Simulation summary

Calculations on AuGaTe2 [I-42d] (on the lattice of AuAlTe2) with hybrid DFT (HSE06) yield a calculated smallest valence-to-conduction band gap at the same k-point of 0.261 eV.

With DFT (r2SCAN), we obtain for Ge11Sn5 [P3m1] an E_f of 0.10 eV/atom.

Calculations on Mg2STe [P3m1] with DFT (PBEsol) yield a volume of 27.5 Å^3/atom.

Calculations on ScInZr4N6 [C2/m] with DFT (r2SCAN) yield a mass per unit volume of 6.970 g/cm3, a mean nearest-neighbour (NN) spacing of 2.271 angstrom, an a-axis lattice constant of 16.87 angstrom, a cell parameter along the b axis of 3.243 angstrom, a lattice constant c of 5.609 angstrom and a β (conventional cell) of 109.1 deg.